Calculated properties

r²SCAN+rVV10 gives iron at an interstitial site in 2H-molybdenum disulfide (remark: a lower state may be missing) a μ_Fe in the PAW sphere at defect charge state q = +1 of 2.47 μ_B, a μ_Fe in the PAW sphere at defect charge state q = 0 of 1.91 μ_B and a μ_Fe in the PAW sphere at defect charge state q = -1 of 1.16 μ_B.
r²SCAN+rVV10 predicts that substitutional iron on the germanium site in cristobalite-like germanium diselenide in I4̄2d, no. 122 has a μ_Fe in the PAW sphere at defect charge state q = -1 of 3.63 μ_B and a μ_Fe in the PAW sphere at defect charge state q = -2 of 3.33 μ_B.
r2SCAN predicts that iron at an interstitial site in m-hafnium oxide (remark: a lower state may be missing) has a μ_Fe in the PAW sphere at defect charge state q = +3 of 2.67 μ_B, a μ_Fe in the PAW sphere at defect charge state q = 0 of 2.37 μ_B and a μ_Fe in the PAW sphere at defect charge state q = -1 of 1.40 μ_B.
r2SCAN predicts that iron at an interstitial site in ordered Hf₀.₅Zr₀.₅O₂ in P1̄, no. 2 (atomically ordered alloy) (remark: a lower state may be missing) has a μ_Fe in the PAW sphere at defect charge state q = +3 of 2.67 μ_B, a μ_Fe in the PAW sphere at defect charge state q = 0 of 2.49 μ_B and a μ_Fe in the PAW sphere at defect charge state q = -1 of 1.55 μ_B.